We ran PBEsol on SnKS3 (P-1, no. 2) and found that its formation energy is -0.71 eV per atom.
We ran vdW-DF-cx on Sn8AuAg (C222, no. 21) (remark: doubtful: it includes the strain energy of another functional's geometry) and found that its formation energy is -0.08 eV per atom.